crystal; case; method; remark; (+/0) donor level above the valence band [eV]; (+/0) donor level below the conduction band [eV]
4H-carborundum; complex of chlorine replacing carbon and vanadium replacing silicon, on the quasi-cubic site of C and the quasi-cubic site of Si, net spin 3 μB at charge +1 and 2 μB at charge 0; r2SCAN meta-GGA; "the spin is unsure; this method missed its lab check"; 2.26; 0.35